Calculated properties

[rVV10] orthorhombic bismuth sulfide: frequency of the lowest Γ-point optical mode (negative values denote imaginary frequencies) = 16.64 1/cm
[MACE-MPA-0 (machine-learned potential)] Al2BInSb4 [R3m, No. 160]: frequency of the lowest Γ-point optical mode (negative values denote imaginary frequencies) = 32.70 1/cm